Calculated properties

* Ba$_2$SiS$_4$ in Ama2, orthorhombic: HSE06 (remark: doubtful: it includes the strain energy of another functional's geometry) ΔE$_f$ -1.74 eV per atom